Simulation summary

At the DFT (r2SCAN) level, CaScIrO<sub>6</sub> [P-31c] shows a n(Sc 3d) per atom summed over filled states of 1.2, a Sc 3d-band center vs. E<sub>F</sub> (occupied states) of -3.23 eV, a n(Ir 5d) per atom summed over filled states of 5.8, an Ir 5d-band center vs. E<sub>F</sub> (occupied states) of -5.82 eV, a n(O 2p) per atom summed over filled states of 4.9 and an O 2p-band center vs. E<sub>F</sub> (occupied states) of -2.83 eV.

According to r2SCAN+rVV10 shifted to the HSE06 gap, C<sub>5</sub>H<sub>3</sub>N<sub>2</sub>S<sub>2</sub> [P2<sub>1</sub>] has a refractive index along the a axis at 589 nm of 0.60, a n(589 nm, E ⊥ ab) of 2.33 and a refractive index n along [010] at λ = 589 nm of 2.66.

According to DFT (r2SCAN), Na<sub>4</sub>SiS<sub>4</sub> [P-42<sub>1</sub>c] has a ΔE<sub>hull</sub> of 9 meV per atom, an atomization energy per atom of 3.57 eV per atom and a volumetric mass density of 2.08 g/cc.

At the DFT (r2SCAN) level, Mg9In2Ga [P4/mmm] shows a mean atoms-in-molecules (AIM) charge on Mg of 1.12 e, a mean atoms-in-molecules (AIM) charge on In of -3.30 e and a mean atoms-in-molecules (AIM) charge on Ga of -3.51 e.

According to r2SCAN+U, Sr2TiMoO6 [C2/m] has a n(Ti 3d) per atom summed over filled states of 2.0, an occupied Ti 3d band center relative to the valence band maximum of -4.58 eV, a n(Mo 4d) per atom summed over filled states of 3.8, an occupied Mo 4d band center relative to the valence band maximum of -4.07 eV, a n(O 2p) per atom summed over filled states of 5.1 and an occupied O 2p band center relative to the valence band maximum of -3.70 eV.

According to r2SCAN+rVV10, Al<sub>2</sub>AmTe<sub>4</sub> [P4/nbm] has a calculated band gap of 0.21 eV.

At the DFT (r2SCAN) level, CaMg<sub>3</sub>Au<sub>2</sub> [Pmc2<sub>1</sub>] shows a width of the hyperbolic frequency range of 0.00 eV and an avg. Im ε<sub>inter</sub> for λ from 800 to 2500 nm of 37.

According to r2SCAN+U, Sr<sub>4</sub>MnTiO<sub>8</sub> [Cmmm] has a ΔE to next VB (same spin) of 0.05 eV.

At the r2SCAN shifted to the HSE06 gap level, YAB (YAl<sub>3</sub>(BO<sub>3</sub>)<sub>4</sub>) shows an E<sub>onset</sub> (direct absorption, α = 1/μm) of 7.42 eV, a calculated absorption onset energy minus bandgap of 0.05 eV, an E<sub>onset</sub> (direct absorption, α = 10/μm) of 8.06 eV, a coefficient of direct absorption for 589 nm light of 0.00 per μm and a photovoltaic efficiency limit of a 0.5 μm film from direct optical transitions of 0.0 %.

According to DFT (r2SCAN), Y5ZnIn4 [P4/mmm] has a mean atoms-in-molecules (AIM) charge on Y of 1.41 e, a mean atoms-in-molecules (AIM) charge on Zn of -1.41 e and a mean atoms-in-molecules (AIM) charge on In of -1.40 e.

At the r2SCAN+rVV10 level, ordered CuI<sub>0.5</sub>Cl<sub>1.5</sub> [Pm] shows a net magnetization of 0.00 μB per atom.

At the r2SCAN+rVV10 level, PF<sub>5</sub> [P6<sub>3</sub>/mmc] shows a modulus of rigidity of 7.6 GPa, a modulus of elasticity of 19.4 GPa, a Poisson ratio of 0.28, a volumetric mass density of 2.80 g/cc, a hydrostatic bulk modulus of 15.0 GPa and a universal anisotropy of 2.0.

At the DFT (r2SCAN) level, Rh<sub>3</sub>PtGa [C2/c] shows a density of states at the Fermi level of 1.07 per eV per atom.

According to DFT (r2SCAN), ScZrRuCu [P4mm] has a density of states at the Fermi level of 0.68 per eV per atom.

At the DFT (r2SCAN) level, Y5Ni3 [P63/mcm] shows a position of the reflectivity dip of 540 nm and a dip reflectance of 52 %.

At the DFT (r2SCAN) level, MgZr<sub>2</sub>Ir<sub>9</sub> [P4/mmm] shows a N_4d(E<sub>F</sub>) of Zr in states/(eV·Zr atom) of 0.42 and a N_5d(E<sub>F</sub>) of Ir in states/(eV·Ir atom) of 0.83.